| crystal | symmetry | system | functional | result |
|---|---|---|---|---|
| α-quartz SiO2 | P3221 | F on O's site next to Hf on Si's site | HSE | metastable donor level (+/0) above Ev 5.85 eV; metastable donor level (+/0) below Ec 1.94 eV; metastable acceptor level (0/-) above Ev 4.50 eV; metastable acceptor level (0/-) below Ec 3.28 eV |
| Bi2 In2 Pd3 | R3̄m | - | r²SCAN+rVV10 | strain ε of the layer when freed from the bulk -0.5 %; interlayer d-spacing of the bulk 8.45 Å; min. interlayer contact length 3.55 Å |